compound; symmetry; theory; states at the Fermi level [per eV per atom]
Li3Cd2RhO6; C2/m; r2SCAN; 0.21